Computed values

GGA-PBEsol run on indium antimonate (InSbO4) (Cmcm) (remark: without LO-TO splitting) finished: highest-frequency Γ mode without LO–TO splitting = 760 1/cm
PET-OMat-S (machine-learned potential) run on ScTiAg4Al2 (P4/mmm) (remark: without LO-TO splitting) finished: highest-frequency Γ mode without LO–TO splitting = 254 1/cm
DFT-LDA run on TiGaB (P-6m2), biaxially strained by -0.5% in the (0001) plane (remark: without LO-TO splitting) finished: highest-frequency Γ mode without LO–TO splitting = 669 1/cm
GGA-PBEsol run on BaPtGe3 (I4mm) (remark: without LO-TO splitting) finished: highest-frequency Γ mode without LO–TO splitting = 207 1/cm
HSE12s run on LaScP2 (P4/mmm) (remark: without LO-TO splitting) finished: highest-frequency Γ mode without LO–TO splitting = 325 1/cm
HSE run on Sc2PBi (P63/mmc) (remark: without LO-TO splitting) finished: highest-frequency Γ mode without LO–TO splitting = 293 1/cm
DFT-LDA run on Sn2TeSe6 (C2/m) (remark: without LO-TO splitting) finished: highest-frequency Γ mode without LO–TO splitting = 244 1/cm
GGA-PBEsol run on Y2AgP2O (C2/m) (remark: without LO-TO splitting) finished: highest-frequency Γ mode without LO–TO splitting = 466 1/cm
SevenNet-l3i5 (machine-learned potential) run on FeRhNi (I4mm) (remark: doubtful: it relaxed to a cell whose proportions differ from the given one's by over 8%; without LO-TO splitting) finished: highest-frequency Γ mode without LO–TO splitting = 409 1/cm
GGA-PBEsol run on hafnium(IV) selenide (HfSe2) (Pca21) (remark: without LO-TO splitting) finished: highest-frequency Γ mode without LO–TO splitting = 235 1/cm
HISS run on AlFeB2O6 (R-3) (remark: not the ground state; without LO-TO splitting) finished: highest-frequency Γ mode without LO–TO splitting = 1301 1/cm
r²SCAN run on RbNaAuBi (Ama2) (remark: without LO-TO splitting) finished: highest-frequency Γ mode without LO–TO splitting = 151 1/cm
PET-OMat-S (machine-learned potential) run on InScAl2Sb4 (I-4) (remark: without LO-TO splitting) finished: highest-frequency Γ mode without LO–TO splitting = 287 1/cm
SevenNet-l3i5 (machine-learned potential) run on Al2TeSSe (Cc) (remark: without LO-TO splitting) finished: highest-frequency Γ mode without LO–TO splitting = 440 1/cm
MACE-MPA-0 (machine-learned potential) run on gadolinium orthogallate (GdGaO3) (R-3c), cell parameters taken from GdAlO3 (remark: without LO-TO splitting) finished: highest-frequency Γ mode without LO–TO splitting = 796 1/cm
GGA-PBEsol run on MgHg4Se4Te (I-4m2), biaxially strained by +2.4% in the (001) plane (remark: without LO-TO splitting) finished: highest-frequency Γ mode without LO–TO splitting = 269 1/cm